DFT results

Zr2BN in Cmcm by isotropic Eliashberg theory in r2SCAN → superconducting transition temperature from isotropic Eliashberg theory 0.9 K
scandium rhodium telluride (ScRhTe) in #216, wavelength: 355, thickness: 2000, diameter: 50, bias: 3, gap: HSE06, bands: hse06 by AMSET (on HSE06's bands) → electron mobility in the photodiode 153.8 cm²/Vs, hole drift mobility in the photodiode 348.8 cm²/Vs
diopside (calcium magnesium metasilicate) in #15 by r2SCAN meta-GGA → computed smallest valence-to-conduction band separation at the same k-point 5.96 eV
B3 calcium selenide by r2SCAN meta-GGA → clamped-ion permittivity ε∞ computed with the r2SCAN functional 3.65 [experimental value: CaSe (rock-salt, Fm-3m): electronic permittivity 5.1]
silver cadmium aluminum telluride (AgCdAlTe₃) in #21 by r2SCANh → net magnetization 0.00 μ_B/atom
scandium zirconium nitride (Sc₃ZrN₄) in #65, wavelength: 633, thickness: 10 by r2SCAN meta-GGA → CIE a* -7, CIELAB yellow-blue coordinate b* -29, C* 30, solar absorptivity of a planar surface 48 %, T_vis (daylight, 10 nm thick film) 93 %, bandwidth of hyperbolic dispersion 0.00 eV
Hf-Nb-Mo compound HfNb₂Mo in #71 by r2SCAN+rVV10 → mean atomic volume 18.1 Å³/atom
orthorhombic Ba2SiO4 in Pnma by BSE on r2SCAN → X-ray linear dichroism (XLD) at the oxygen K edge 1.70 Mb, BSE core-exciton binding energy of the first O K-edge peak 0.7 eV
nickel antimonate (NiSb₂O₆) in #136 by r2SCAN+U → mean atomic volume 11.2 Å³/atom
Ir-Bi compound IrBi₂ in #14 by r2SCAN with spin-orbit coupling → signed inversion gap at the r2SCAN level (positive if normal, negative if inverted) 0.36 eV
Fe-Pd compound Fe₃Pd₁₃ in #38 by r2SCAN, with independent particles → Im(ñ) of the film at 193 nm 1.64, film refractive index at 193 nm 0.94, thickness for OD 3 at 193 nm 69 nm
inverse spinel NFO in #74, gap: HSE06, wavelength: 202, period: 105, width: 31, height: 157 by Meep, on r2SCAN+U with the gap of HSE06 → polarization extinction ratio (PER) of the wire grid at 202 nm 34.4 dB, wire-grid polarizer transmittance at 202 nm 29 %